Relaxed structures from a DFT study of the reaction GaCl3(g) → GaCl2* + Cl* (dissociative adsorption) at the two atoms of one dimer (bare As and bare As) on clean AlAs(001)-c(4×4)β; the dimer is the middle one of its block

They can include metastable forms, forms that only their symmetry keeps from distorting, and reference structures, such as a clean host or a free molecule. Many lattices were held, and may come from another functional. Learned potentials proposed many of the starting structures, and made any amorphous part.

A slab (24 Al, 38 As, 3 Cl, 1 Ga and 12 H atoms), relaxed in r2SCAN+rVV10 with the first 28 atoms held:
78
Lattice="11.331 0 0 0 11.331 0 0 0 27.5" pbc="T T F"
H 0.594 0.594 6
H 6.259 0.594 6
H 2.239 2.239 6
H 7.904 2.239 6
H 5.072 5.072 6
H 10.737 5.072 6
H 0.594 6.259 6
H 6.259 6.259 6
H 2.239 7.904 6
H 7.904 7.904 6
H 5.072 10.737 6
H 10.737 10.737 6
As 1.416 1.416 6.994
As 7.082 1.416 6.994
As 4.249 4.249 6.994
As 9.915 4.249 6.994
As 1.416 7.082 6.994
As 7.082 7.082 6.994
As 4.249 9.915 6.994
As 9.915 9.915 6.994
Al 2.833 0 8.41
Al 8.498 0 8.41
Al 0 2.833 8.41
Al 5.665 2.833 8.41
Al 2.833 5.665 8.41
Al 8.498 5.665 8.41
Al 0 8.498 8.41
Al 5.665 8.498 8.41
As 9.909 1.428 9.827
As 4.226 1.477 9.825
As 1.478 4.226 9.824
As 7.108 4.217 9.823
As 4.218 7.105 9.822
As 9.92 7.127 9.823
As 1.426 9.911 9.826
As 7.128 9.919 9.823
Al 5.7 0.06 11.185
Al 5.619 5.618 11.196
Al 0.061 5.698 11.185
Al 0.035 0.036 11.266
Al 2.885 2.885 11.326
Al 8.558 2.87 11.256
Al 2.866 8.554 11.25
Al 8.632 8.631 11.258
As 7.114 7.112 12.421
As 10.053 4.236 12.587
As 4.236 10.042 12.58
As 1.448 1.45 12.679
As 7.114 1.454 12.665
As 1.45 7.116 12.668
As 4.274 4.275 12.819
As 9.999 9.999 12.813
Al 8.562 5.713 13.744
Al 5.706 8.551 13.742
Al 2.87 0.052 14.135
Al 8.619 0.231 14.177
Al 5.609 2.674 14.184
Al 0.059 2.868 14.15
Al 2.668 5.605 14.182
Al 0.226 8.621 14.184
As 7.242 4.35 15.259
As 9.85 7.063 15.298
As 4.343 7.235 15.276
As 7.059 9.852 15.277
As 4.192 1.386 15.703
As 10.03 1.536 15.692
As 1.39 4.201 15.719
As 1.539 10.036 15.689
As 6.263 6.261 16.508
As 8.052 8.071 16.722
As 8.967 3.448 16.823
As 10.798 5.296 16.807
As 3.449 8.981 16.824
As 5.3 10.807 16.79
Cl 5.367 3.431 18.656
Ga 5.979 5.476 18.907
Cl 8.054 5.738 19.486
Cl 4.567 6.837 19.767

A slab (24 Al, 38 As, 3 Cl, 1 Ga and 12 H atoms), relaxed in r2SCAN+rVV10 with the first 28 atoms held:
78
Lattice="11.331 0 0 0 11.331 0 0 0 27.5" pbc="T T F"
H 0.594 0.594 6
H 6.259 0.594 6
H 2.239 2.239 6
H 7.904 2.239 6
H 5.072 5.072 6
H 10.737 5.072 6
H 0.594 6.259 6
H 6.259 6.259 6
H 2.239 7.904 6
H 7.904 7.904 6
H 5.072 10.737 6
H 10.737 10.737 6
As 1.416 1.416 6.994
As 7.082 1.416 6.994
As 4.249 4.249 6.994
As 9.915 4.249 6.994
As 1.416 7.082 6.994
As 7.082 7.082 6.994
As 4.249 9.915 6.994
As 9.915 9.915 6.994
Al 2.833 0 8.41
Al 8.498 0 8.41
Al 0 2.833 8.41
Al 5.665 2.833 8.41
Al 2.833 5.665 8.41
Al 8.498 5.665 8.41
Al 0 8.498 8.41
Al 5.665 8.498 8.41
As 4.221 1.47 9.822
As 9.9 1.451 9.833
As 1.464 4.226 9.828
As 7.102 4.234 9.819
As 4.229 7.101 9.817
As 9.919 7.118 9.824
As 1.436 9.91 9.836
As 7.132 9.911 9.812
Al 5.689 0.034 11.169
Al 5.62 5.623 11.213
Al 0.031 5.675 11.206
Al 0.022 0.043 11.252
Al 2.887 2.891 11.316
Al 8.564 2.921 11.262
Al 2.898 8.553 11.253
Al 8.627 8.622 11.252
As 7.126 7.108 12.436
As 7.069 1.502 12.583
As 1.47 7.088 12.61
As 4.307 9.986 12.621
As 1.456 1.444 12.666
As 9.999 4.278 12.697
As 4.265 4.272 12.823
As 9.986 10.004 12.79
Al 8.522 5.801 13.898
Al 5.762 8.491 13.856
Al 2.907 0.038 14.096
Al 8.482 0.204 14.051
Al 0.135 2.897 14.145
Al 0.253 8.589 14.095
Al 5.604 2.664 14.177
Al 2.661 5.619 14.175
As 7.126 4.371 15.32
As 4.334 7.143 15.309
As 9.899 7.234 15.339
As 7.08 9.93 15.32
As 9.895 1.564 15.552
As 1.533 10.019 15.574
As 4.172 1.387 15.691
As 1.376 4.235 15.755
As 8.917 3.496 16.818
As 10.752 5.35 16.777
As 5.949 5.992 16.844
As 3.397 8.957 16.763
As 5.246 10.794 16.789
As 8.678 8.828 16.86
Ga 9.873 11.034 17.327
Cl 4.563 4.604 17.805
Cl 8.064 0.472 18.382
Cl 0.156 10.956 18.758

A slab (24 Al, 38 As, 3 Cl, 1 Ga and 12 H atoms), relaxed in r2SCAN+rVV10 with the first 28 atoms held:
78
Lattice="11.331 0 0 0 11.331 0 0 0 27.5" pbc="T T F"
H 0.594 0.594 6
H 6.259 0.594 6
H 2.239 2.239 6
H 7.904 2.239 6
H 5.072 5.072 6
H 10.737 5.072 6
H 0.594 6.259 6
H 6.259 6.259 6
H 2.239 7.904 6
H 7.904 7.904 6
H 5.072 10.737 6
H 10.737 10.737 6
As 1.416 1.416 6.994
As 7.082 1.416 6.994
As 4.249 4.249 6.994
As 9.915 4.249 6.994
As 1.416 7.082 6.994
As 7.082 7.082 6.994
As 4.249 9.915 6.994
As 9.915 9.915 6.994
Al 2.833 0 8.41
Al 8.498 0 8.41
Al 0 2.833 8.41
Al 5.665 2.833 8.41
Al 2.833 5.665 8.41
Al 8.498 5.665 8.41
Al 0 8.498 8.41
Al 5.665 8.498 8.41
As 9.911 1.425 9.825
As 4.229 1.475 9.827
As 1.476 4.228 9.825
As 7.107 4.217 9.822
As 4.216 7.108 9.822
As 9.919 7.129 9.823
As 1.424 9.911 9.824
As 7.127 9.92 9.823
Al 5.696 0.054 11.192
Al 5.62 5.622 11.195
Al 0.058 5.699 11.187
Al 2.86 8.556 11.25
Al 0.034 0.036 11.266
Al 2.885 2.886 11.323
Al 8.555 2.863 11.25
Al 8.632 8.635 11.257
As 7.114 7.12 12.419
As 10.041 4.236 12.58
As 4.226 10.039 12.586
As 7.117 1.446 12.667
As 1.449 1.45 12.675
As 1.45 7.115 12.67
As 4.274 4.278 12.81
As 9.998 9.999 12.818
Al 8.542 5.701 13.739
Al 5.687 8.536 13.746
Al 2.86 0.052 14.141
Al 0.047 2.866 14.134
Al 8.637 0.244 14.186
Al 5.622 2.69 14.175
Al 2.692 5.624 14.186
Al 0.248 8.643 14.18
As 7.193 4.391 15.27
As 9.896 7.023 15.274
As 4.389 7.195 15.302
As 7.016 9.89 15.263
As 4.203 1.394 15.688
As 10.044 1.542 15.703
As 1.391 4.198 15.692
As 1.54 10.04 15.709
As 7.976 7.979 16.519
As 6.189 6.169 16.712
As 8.947 3.456 16.794
As 10.808 5.272 16.809
As 3.458 8.962 16.817
As 5.284 10.818 16.813
Cl 8.926 10.741 18.715
Ga 8.22 8.724 18.931
Cl 6.12 8.535 19.45
Cl 9.527 7.273 19.811
